Task: estimate the PBEsol result for monoclinic Mg$_{3}$PdZn (C2/m) (remark: without LO-TO splitting).
Answer: top optical phonon 328 cm⁻¹

Q: What does PBEsol give for the (010) facet of orthorhombic MnFe$_{2}$Ga (Immm) (6.0 Å film)?
A: The work function is 4.6 eV.

Task: estimate the r2SCAN result for a neutral S interstitial in Pb8SSe7 (Pmmm) (32-atom cell).
Answer: theoretical widest gap near the Fermi level 0.510 eV and theoretical gap between filled and empty levels 0.510 eV

Q: What does PBEsol give for PdCo2NiGe2 (P3m1)?
A: The energy of formation is -0.3 eV per atom.

Task: estimate the HSE06 result for orthorhombic Sn$_{2}$MgO$_{3}$ (Pmn2$_{1}$).
Answer: energy of formation -1.6 eV per atom

Q: What does MS0 give for the neutral Vac$_\text{W}$ defect in cubic V$_{2}$W (Fd$\bar{3}$m) (24-atom cell, W-rich)?
A: The defect formation energy is 5.8 eV.

Q: What does r2SCAN give for the (001) facet of monoclinic Sc$_{4}$FeBi (C2/c) (10.3 Å film)?
A: The density of states within about 0.2 eV of the Fermi level is 0.886 states/eV per atom.

Task: estimate the PBEsol result for the (110) facet of tetragonal YSc$_{2}$Ir$_{3}$ (P4/mmm) (4.6 Å film).
Answer: work function 3.9 eV

Q: What does MACE-MPA-0 (machine-learned potential) give for a neutral Co vacancy (13-fold site) in Co3Cu3Al8 (P-1) (28-atom cell, from the pure elements)?
A: The defect formation energy is 1.2 eV.

Q: What does r2SCAN give for the (110) facet of tetragonal YNb$_{2}$Ru$_{3}$ (P4/mmm) (6.7 Å film)?
A: The work function is 4.1 eV.

Q: What does r2SCAN give for the B$_\text{C}$ defect in tetragonal Hf$_{2}$Ti$_{2}$CN$_{3}$ (P4/mmm) (1 in 4)?
A: The density of states within about 0.4 eV of the Fermi level is 0.343 states/eV per atom.

Task: estimate the HSE06 result for Ba3SiS5 (P-43m).
Answer: onset of strong absorption (10 per μm) 4.377 eV, reflectance at 589 nm 12.69 %, refractive index at 589 nm 2.107, extinction coefficient at 589 nm 0.000, refractive index at 193 nm 2.820 and extinction coefficient at 193 nm 1.167

Q: What does rVV10 give for a sheet of monoclinic HfZrSSe$_{3}$ (Cm) (2 layers)?
A: The theoretical smallest direct gap is 0.595 eV.

Task: estimate the r2SCAN+SOC result for tetragonal Sr$_{2}$SbBr (I4$_{1}$/amd).
Answer: theoretical band gap 1.3 eV

Q: What does LDA give for triclinic PbCdS$_{2}$ (P1)?
A: The theoretical widest gap near the Fermi level is 0.743 eV and the theoretical gap between filled and empty levels is 0.743 eV.

Task: estimate the r2SCAN result for a neutral Ga vacancy (next to 1 N) in Ga3NP2 (Imm2) (30-atom cell, from the pure elements).
Answer: defect formation energy 4.4 eV

Q: What does PBEsol give for the (101) facet of tetragonal BaSc$_{2}$As$_{2}$ (I4/mmm) (8.3 Å film)?
A: The surface energy is 0.9 J/m².

Q: What does OFR2 give for BaLaAu2Zn2 (P-3m1)?
A: The density of states within about 0.4 eV of the Fermi level is 0.723 states/eV per atom.

Task: estimate the EAM (force field) result for the (101) surface of CoPt (I41/amd) (10.0 Å film).
Answer: surface energy 3.0 J/m²

Q: What does PBEsol give for monoclinic Sn$_{2}$Ge$_{2}$SeTe$_{3}$ (Cm)?
A: The onset of strong absorption (10 per μm) is 0.717 eV, the reflectance at 589 nm is 75.02 %, the refractive index at 589 nm is 3.352, the extinction coefficient at 589 nm is 5.894, the refractive index at 193 nm is 1.089 and the extinction coefficient at 193 nm is 1.951.

Q: What does PBEsol give for the (110) facet of orthorhombic GaInAs$_{2}$ (Pmc2$_{1}$) (3.6 Å film)?
A: The ionization potential is 5.2 eV.

Q: What does r2SCAN give for the (110) facet of B2 ScCo (6.5 Å film) (remark: doubtful)?
A: The net moment is 0.4 μB per atom.

Q: What does r2SCAN+rVV10 give for Ge substituting for Bi in BiAlF6 (R-3) (1 in 4)?
A: The net spin moment of the cell is 1 μB and the largest spin moment on one atom is 0.345 μB.

Q: What does r2SCAN give for the (010) facet of monoclinic La$_{6}$GeTe$_{5}$ (C2/m) (6.7 Å film)?
A: The mean distance to the nearest neighbour is 3.095 Å, the distance between the film's outermost nuclei is 4.749 Å and the shortest distance between two atoms is 2.943 Å.

Q: What does HSE06 give for vanadium replacing Zn in rocksalt ZnO (Fm$\bar{3}$m) (12.5% V)?
A: The net spin moment of the cell is 3 μB and the largest spin moment on one atom is 2.442 μB.

Q: What does r2SCAN+D3(BJ)-ATM give for the (001) surface of BaPt4In6 (I-42m) (10.0 Å film)?
A: The work function is 4.1 eV.

Task: estimate the HSE06 result for cubic Ca$_{2}$Nb$_{2}$O$_{7}$ (Fd$\bar{3}$m).
Answer: theoretical widest gap near the Fermi level 2.916 eV and theoretical gap between filled and empty levels 2.916 eV
In experiments on Ca2Nb2O7 (phase not stated), the band gap is 4.3 eV (powder).

Q: What does r2SCAN give for the (100) surface of HfPd2Cu (I4/mmm) (7.9 Å film)?
A: The mean distance to the nearest neighbour is 2.726 Å, the distance between the film's outermost nuclei is 5.943 Å and the shortest distance between two atoms is 2.711 Å.

Task: estimate the r2SCAN result for hexagonal Hf$_{5}$Si$_{3}$ (P6$_{3}$/mcm).
Answer: lattice constant a 7.863 Å and lattice constant c 5.480 Å
In experiments on it, a = 7.89, c = 5.558 Å (Mn5Si3 type).

Task: estimate the r2SCAN result for a neutral Se-on-Mo antisite (site 3 of 4) in a sheet of TiMo4S8Se2 (30-atom cell).
Answer: height between the outermost atoms 3.415 Å, mean outward shift of the defect site's first shell of neighbours 0.126 Å and largest shift of a host atom 0.206 Å

Q: What does PBEsol+DMFT give for the (110) facet of cubic K$_{3}$CrH$_{6}$ (Fm$\bar{3}$m) (5.9 Å film)?
A: The theoretical band gap is 2.7 eV.

Q: What does LDA give for the neutral C$_\text{i}$ defect in orthorhombic HfTa$_{2}$C$_{2}$ (Immm) (35-atom cell)?
A: The density of states within about 0.4 eV of the Fermi level is 0.326 states/eV per atom.